[r2SCAN] BiOsSe (P2_1/c), (001) face, 12.0 Å film: vacuum work function = 4.5 eV
[PBEsol] Ti5TaSb2 (P-4m2), neutral Ta-on-Ti antisite (site 1 of 2), 32-atom cell, from the pure elements: formation energy = 0.5 eV
[rev-vdW-DF2] BSe (R-3m), sheet, 4 layers: E_vac − E_CBM = 3.2 eV
[r²SCAN+rVV10] Y3Te2S2 (C2/m), (001) face, 7.2 Å film: density of states N(E) averaged over approximately EF ± 0.2 eV = 0.346 states/eV per atom